First-principles data

## otherwise H-covered Si(001)-2×1 with rebonded SB steps, reaction SiH3Cl(g) → SiH3* + Cl* (dissociative adsorption) at the two atoms of the upper terrace's last dimer (bare Si and bare Si), 4.73 nm² cell
transition-state theory on r2SCAN+rVV10 results
remark: this method missed its lab check on barriers
log rate (base 10, s⁻¹ per free site) with the gas at 1 Torr as the initial state, at 400 °C: 2.3
log rate (base 10, s⁻¹ per free site) with the gas at 1 Torr as the initial state, at 600 °C: 2.2
log rate (base 10, s⁻¹ per free site) with the gas at 1 Torr as the initial state, at 800 °C: 2.3
log rate (base 10, s⁻¹ per free site) with the gas at 1 Torr as the initial state, at 1000 °C: 2.3
log10 of the rate constant in s⁻¹ from the adsorbed state at 400 °C: 10.5
log10 of the rate constant in s⁻¹ from the adsorbed state at 600 °C: 10.7

## crystalline SiO2 in the α-cristobalite form, (101) face, with 4.9 F atoms/nm², ligand transfer F* + AlCl(CH3)2 → CH3* + AlFCl(CH3), which hands CH3 to a top Si atom (originally bonded to 3 O and 1 F), surface unit cell of 1.63 nm²
transition-state theory on rev-vdW-DF2//r2SCAN+rVV10 results
remark: r2SCAN+rVV10 missed its lab check on barriers; a higher saddle may lie on the way
lg(r/s⁻¹) per free surface site at 150 °C, starting from the gas at a pressure of 1 Torr: -6.1
lg(r/s⁻¹) per free surface site at 250 °C, starting from the gas at a pressure of 1 Torr: -5.1
lg(r/s⁻¹) per free surface site at 350 °C, starting from the gas at a pressure of 1 Torr: -4.4
log10 of the rate constant (s⁻¹) from the adsorbed state at 150 °C: 1.5
log10 of the rate constant (s⁻¹) from the adsorbed state at 250 °C: 3.4
log10 of the rate constant (s⁻¹) from the adsorbed state at 350 °C: 4.6